Computed values

r2SCAN+rVV10 predicts that Rb2TeSe2 [Cmc21] has a rms displacement along one axis at 298 K (Rb) of 0.158 Å, a rms displacement along one axis at 298 K (Te) of 0.135 Å and a rms displacement along one axis at 298 K (Se) of 0.146 Å.